DFT results

## (SF₃)(BF₄) in Pnma, (102) face
r²SCAN+rVV10 results
surface energy: 0.15 J/m2

## (100)-oriented MgGa₂GeN₄ surface in Cmc2₁
DFT (r2SCAN) results
surface energy: 1.71 J/m2